K2NaAlAsP (Ima2) was studied in DFT-PBE, where its static dielectric constant κ equals 12.0. Cd3ZnSe4 (Pmm2) was studied in DFT-PBE (remark: doubtful), where its static dielectric constant κ equals 12.6. orthorhombic CsAg2I3 (Cmcm, No. 63) was studied in DFT-PBEsol, where its static dielectric constant κ equals 8.1. rhombohedral ordered MgAl0.5In1.5S4 (R-3m, No. 166) was studied in DFT-PBE, where its static dielectric constant κ equals 12.4. Measurements on ZnS (cubic, F-43m) find a static permittivity of 8.32. wurtzite zinc(II) sulfide was studied in DFT-PBEsol, where its static dielectric constant κ equals 8.8. SnF2 (P41212) was studied in DFT-PBE, where its static dielectric constant κ equals 14.2. Experiment gives In2S3 (β, I41/amd) a static permittivity of 13.5 (300 K, n-type). monoclinic indium sulphide (Cm, No. 8) was studied in DFT-PBEsol (remark: doubtful), where its static dielectric constant κ equals 13.2. Experimentally, SiC (F-43m) has a static permittivity of 9.7 (3C, 298 K). Within DFT-PBE, 3C-carborundum is found to have a static dielectric constant κ of 10.3. Within DFT-PBE, CdZrO3 (R32) is found to have a static dielectric constant κ of 24.9. monoclinic ordered ZnGe0.5Si0.5N2 (Pc, No. 7) was studied in DFT-PBE, where its static dielectric constant κ equals 10.6. orthorhombic Cu3TaSe2S2 (Cmm2, No. 35) was studied in DFT-PBEsol, where its static dielectric constant κ equals 7.3. cubic Sr3AsBr3 (Pm-3m, No. 221) was studied in DFT-PBEsol, where its static dielectric constant κ equals 10.7.